Simulation summary

* CaAgSb (Pnma), (013) surface: r2SCAN+rVV10 surface energy 0.86 J/m2
* wurtzite HgSe (P63mc), (10-10) surface: r2SCAN+rVV10 surface energy 0.27 J/m2